DFT results

- monoclinic Li$_3$YBi$_2$Se$_2$S$_4$ [C2/m, monoclinic]: G0W0 with spin-orbit coupling calculated E$_g$ 2.04 eV
- monoclinic As$_2$O$_3$ [Pc, monoclinic]: DD-RSH-CAM with spin-orbit coupling calculated E$_g$ 6.09 eV [measured: As2O3 (phase not stated): band gap = 4.0 eV]
- cubic Ba$_2$AgSb [Fm$\bar{3}$m, cubic]: HSE06 calculated minimum vertical gap between the valence and conduction bands 0.93 eV, D$_{calc}$ 5.75 g/cc, energy relative to competing phases 46 meV atom⁻¹
- Ti3InH [R-3m]: r²SCAN (remark: the magnetic order is undecided) magnetic moment per atom 0.09 Bohr magnetons per atom
- cubic Cs$_3$SbSe$_3$ [P2$_1$3, cubic]: r2SCAN+rVV10 D$_{calc}$ 4.29 g/cc, energy relative to competing phases -77 meV atom⁻¹, E$_{coh}$ 3.05 eV per atom
- tetragonal KMg$_2$Cd$_2$As$_3$ [P$\bar{4}$m2, tetragonal]: r²SCAN (remark: without LO-TO splitting) maximum zone-center phonon frequency (no LO-TO splitting) 269 cm⁻¹
- cubic CeLuCo$_4$ [F$\bar{4}$3m, cubic]: a learned potential, quasi-harmonic to first order, on a structure that the potential relaxed and DFT didn't mean linear thermal expansivity at room temperature calculated with a machine-learned force field (MLFF) 14.3 ppm/K, mean linear thermal expansion coefficient from 300 to 1000 K predicted by a machine-learning potential 14.7 ppm/K, Grüneisen parameter γ at room temperature (MLIP) 1.63, thermal pressure coefficient at room temperature from a machine-learning potential 4.32 MPa/K, MLIP-predicted coefficient of thermal expansion α$_a$ at room temperature 14.3 ppm/K, linear thermal expansion coefficient along the b axis at room temperature from a machine-learned potential 14.3 ppm/K
- monoclinic Na$_3$Cu$_4$Se$_4$ [P2/m, monoclinic]: GGA-PBEsol atomic volume 19.4 Å^3/atom
- orthorhombic HfSBr$_2$ [Immm, orthorhombic]: HSE06 calculated E$_g$ 1.53 eV
- rhombohedral Zr$_2$TiN$_4$ [R$\bar{3}$m, rhombohedral]: r2SCAN+rVV10 atomic volume 11.6 Å^3/atom
- orthorhombic ZrNiB$_2$ [Pnma, orthorhombic]: r²SCAN magnetic moment per atom 0.00 Bohr magnetons per atom
- NaCu4S4 [P-3m1], wavelength: 633, thickness: 10: r2SCAN+rVV10, for the best-conducting or the mean polarisation lowest plasmon energy for the most conductive or the average polarisation 1.52 eV